Computed values

r2SCAN gives FeAl6 in Cmcm a density-of-states ratio g(EF)/⟨g(E)⟩ (average taken on the emptier side) of 0.786 and an average electronic DOS on the emptier side of EF of 0.42 per eV per atom.